Calculated properties

the gas-phase ion-pair formation e⁻ + iPrNH2 → CH3CHNH2⁺ + CH3⁻ + e⁻, parent molecule: isopropylamine
functional: ωB97M-V//ωB97X-D3(BJ)
remark: not checked against measurements
thermochemical threshold at 0 K: 9.06 eV

HfSiO4 in non-crystalline form, one triplet O2 molecule, lowest-energy interstitial site of one cell, centre 3.1 Å from the nearest pristine host atom, shortest contact with the host O···Hf 2.78 Å
functional: PBE0-D3(BJ) on r²SCAN+rVV10 geometries
remark: not checked against measurements; a learned potential made the glass; bonds of the glass change; the search can miss sites where the gas takes an electron or reacts
E(host + dissolved gas) − E(host) − E(free gas): -0.22 eV

bare (0001)-oriented Ru, band of the O-H stretch of OH bonded to three Ru (one mode per cell) at the reacting site after the step H2O → OH* + H* (H2O dissociates at a bond to H), 1.0 nm² surface cell
functional: rev-vdW-DF2
remark: the product may have lower forms
mean internuclear distance r of the bonds taking part in the stretch: 0.975 Å

oxygen vacancy in amorphous InGaZnO4, S4 (168-atom structural model)
functional: DFT-r2SCAN
remark: a learned potential made the glass; not checked against measurements; the RPA puts such levels lower in energy
(+2/0) charge transition level below the conduction band minimum, between the most stable site of each charge state: -0.43 eV

a-WO3 surface (4.1 OH nm⁻²) representing the native oxide of tungsten, reaction O-H* + Mo(NtBu)2(NMe2)2 → O-Mo(NtBu)2(NMe2)* + HNMe2 (Mo(NtBu)2(NMe2)2 = bis(tert-butylimido)bis(dimethylamido)molybdenum), A = 1.46 nm², P = 10 Pa
functional: transition-state theory on HSE06-D3(BJ)//r²SCAN+rVV10
remark: r2SCAN+rVV10 missed its lab check on sticking probabilities; a structure isn't fully relaxed; an upper limit; no saddle was found; one patch of a glass that a learned potential made; other bonds change too; the product isn't quite the equation's
log10(r_net / s⁻¹) per site at 150 °C, competing reactions neglected: 4.2
log10(r_net / s⁻¹) per site at 250 °C, competing reactions neglected: 4.1
log10(r_net / s⁻¹) per site at 350 °C, competing reactions neglected: 4.1
log10(r_net / s⁻¹) per site at 450 °C, competing reactions neglected: 4.0

TiN(111), with a full layer of O in the places of the next N, and H on one O in three, reaction O-H* + Hf(NMe2)4 → O-Hf(NMe2)3* + HNMe2 (first ligand exchange), 0.93 nm² supercell
functional: RPBE//r²SCAN+rVV10
remark: not checked against measurements
energy change from the separated reactants to the separated products, at the energetically preferred site found: -0.30 eV

α-quartz silica (space group #154), (O_i–Hf_Si) defect complex, charge -1, C1 symmetry, atom: the defect's O, with 1 Si, 1 Hf and 1 O as neighbours
functional: DFT-r2SCAN
largest principal self-force constant with all other atoms frozen: 18.6 eV/Å²
on-site force constant along the intermediate principal axis (all other atoms fixed): 15.8 eV/Å²
on-site IFC (softest axis, other atoms fixed): 5.32 eV/Å²

Rh interstitial in a-Cu50Ta50, initial guess: largest voids, structure relaxed, mean across sites
functional: DFT-r2SCAN
remark: not checked against measurements; a learned potential made the glass
heat of solution relative to bulk Rh: -0.45 eV
E_sol(TS) of the lowest-barrier hop, ref. bulk Rh: 0.79 eV

silver (Ag) (space group #225), Ca_Ag at the unstable stacking fault along the 1/6[11-2] slip path on (111)
functional: DFT-r2SCAN
remark: not checked against measurements
ΔE_seg (site adjacent to the fault plane, nearest position, negative = segregation favored): -0.087 eV
change in fault energy per 1% of sites, estimated for a dilute random solid solution: -3.1 mJ/m²

layered hexagonal phase of GaN with a scandium cation fraction of 8.33%, constrained to stay flat, zero pressure, one Ga44Sc4N48 SQS
functional: r²SCAN+rVV10
remark: not checked against measurements
ΔE vs. wurtzite (B4): 410.6 meV per formula unit

amorphous HfO2 with 6.7 OH per nm², reaction MoO2Cl2 → MoO2Cl* + Cl* at a full inhibitor layer of 3-hexyne (bound by hexyne + H* → C6H11*; 2.5 per nm²), 1.19 nm² cell, gas at 10 Pa
functional: transition-state theory on r²SCAN+rVV10
remark: not checked against measurements; from a constrained structure, not a true saddle; one patch of a glass that a learned potential made; the true top may be higher; with estimated vibrations
log₁₀ of the Arrhenius prefactor for the surface reaction starting from the adsorbed state, in s⁻¹, at 400 °C: 11.7
log10 k_fwd (k_fwd in s⁻¹, adsorbed reactant) at 400 °C: 12.6

amorphous oxide of In and Ga in the atomic ratio 1:1, O atom (bonded to 1 In and 2 Ga; 2.54 Å from the defect) at an O vacancy holding one H (charge +1; as H on metal; the missing O was bonded to 1 In and 2 Ga; nearest metals Ga at 1.7 Å, In at 2.2 Å, Ga at 2.8 Å, In at 3.4 Å and Ga at 3.6 Å)
functional: LAK on r²SCAN geometries
remark: such values missed their lab check; a learned potential made the glass; includes a lasting rearrangement of the glass
C_Q(¹⁷O): 5.77 MHz